| Crystal | System | Functional | Remark | Adsorption energy for molecular (undissociated) adsorption, negative if favorable [eV] |
|---|---|---|---|---|
| amorphous HfO2 with 6.7 OH per nm² | tris(methylcyclopentadienyl)yttrium adsorbed on a full inhibitor layer of aniline (bound by aniline + OH* → C6H6N* + H2O; 4.2 per nm²), less one molecule per cell,, 1.19 nm² cell | HSE06-D3(BJ)//r2SCAN+rVV10 | not checked against measurements; one patch of a glass that a learned potential made | -1.02 |